At the DFT-PBEsol level, substitutional S (for Al) at the NiAl/wurtzite-AlN (110)/(000-1) coincidence interface, AlN N-terminated (solute coverage 1 atom per 0.93 nm², 8:11 coincidence cell, 12.4° rotation, AlN strained 3.7% and -2.7%) (remark: not checked against measurements; an idealized interface, with no sites tried inside the AlN) shows a ΔE_seg for the lowest-energy segregation site, bulk NiAl substitutional reference (negative = attractive) of -1.77 eV.
At the r2SCAN+rVV10 level, P substituting for Al at the coincidence interface of NiAl(110) with two sheets of graphene (one solute atom per 1.04 nm², matched at 9:20 surface cells, rotated by 30°, graphene strained by 0.8% and -1.2%) (remark: not checked against measurements; an idealized interface, with no sites tried inside the graphene) shows a ΔE_seg for the lowest-energy segregation site, bulk NiAl substitutional reference (negative = attractive) of -1.13 eV.